According to r2SCAN+rVV10, C13H9F2NO in P-1 has a mean electron mass of 10.00 electron masses.

At the r2SCAN+U level, RbMnS2O8 in C2/m shows an electrons per atom (filled shells, Rb 4p) of 6.0, a band centre from the valence band top (filled shells, Rb 4p) of -8.29 eV, an electrons per atom (filled shells, Mn 3d) of 4.9, a band centre from the valence band top (filled shells, Mn 3d) of -3.44 eV, an electrons per atom (filled shells, S 3p) of 1.2 and a band centre from the valence band top (filled shells, S 3p) of -6.48 eV.

According to r2SCAN, ZrFe10Si2 in Immm has a field gradient Vzz (Zr) of -3.95 ×10²¹ V/m², a field gradient's asymmetry (Zr) of 0.23, a quadrupole coupling size (Zr) of 16.8 MHz, a highest NQR line (Zr) of 4.99 MHz, a field gradient Vzz (Si) of -3.45 ×10²¹ V/m² and a field gradient's asymmetry (Si) of 0.31.

At the r2SCAN level, Fe5Mn5Si2C2 in Cmcm shows a states at the Fermi level per eV per atom of its element (Mn 3d) of 0.47, a states at the Fermi level per eV per atom of its element (Fe 3d) of 0.53, a states at the Fermi level per eV per atom of its element (Si 3p) of 0.20 and a states at the Fermi level per eV per atom of its element (C 2p) of 0.20.

At the r2SCAN level, V2MnGa in Immm shows an elastic constant (C11) of 131 GPa, an elastic constant (C12) of 80.7 GPa, an elastic constant (C13) of 69.7 GPa, an elastic constant (C22) of 189 GPa, an elastic constant (C23) of 65.7 GPa and an elastic constant (C33) of 177 GPa.

At the r2SCAN level, Ti3Mn in Cmcm shows a wavelength (dip in reflectance) of 450 nm and a reflectance (dip in reflectance) of 44 %.

At the r2SCAN+rVV10 level, PaGaRbCl6 in P-31c shows a net moment of 0.11 μB per atom.

At the r2SCAN level, CoCaBaN2 in C2/m shows a shear modulus of 24.9 GPa, a Young's modulus of 65.3 GPa, a Poisson ratio of 0.31, a density of 4.60 g/cm³, a hydrostatic bulk modulus of 56.1 GPa and a universal anisotropy index of 0.89.

At the r2SCAN+U level, CuFe2As2O10H2 in P-1 shows an elastic constant (C11) of 132 GPa, an elastic constant (C12) of 36.2 GPa, an elastic constant (C13) of 58.4 GPa, an elastic constant (C22) of 150 GPa, an elastic constant (C23) of 35.3 GPa and an elastic constant (C33) of 138 GPa.

At the r2SCAN level, Rb2Be2Si6O15 in Cmc21 shows an electrons per atom (filled shells, Rb 4p) of 6.0, a band centre from the valence band top (filled shells, Rb 4p) of -8.24 eV, an electrons per atom (filled shells, Si 3p) of 0.9, a band centre from the valence band top (filled shells, Si 3p) of -4.81 eV, an electrons per atom (filled shells, O 2p) of 5.2 and a band centre from the valence band top (filled shells, O 2p) of -2.89 eV.

At the r2SCAN level, Ir2V5Ta in P-4m2 shows a nearest neighbours (V–V) of 2.39 Å, a nearest neighbours (Ta–V) of 2.44 Å and a nearest neighbours (V–Ir) of 2.68 Å.

At the r2SCAN+rVV10 level, C10H26Cl2N6NiO8 in P-1 shows an electron density of states mass of 2.9 m_e, an effective density of conduction states at 300 K of 1.3e+20 per cm³, a distance to the next conduction band of its spin of 0.31 eV, a distance to the conduction bottom of the other spin of 0.06 eV, a hole density of states mass of 15 m_e and an effective density of valence states at 300 K of 1.5e+21 per cm³.